Simulation summary

Q: What does B2GP-PLYP-D3(BJ)//ωB97X-D3(BJ) give for the gas-phase dissociative ionization e⁻ + RhCp(CO)(PH3) → Rh(CO)(PH3)⁺ + Cp + 2 e⁻ (remark: not checked against measurements; a ground state's spin is unsure)?
A: The minimum energy thermochemically required for the reaction at 0 K is 11.01 eV.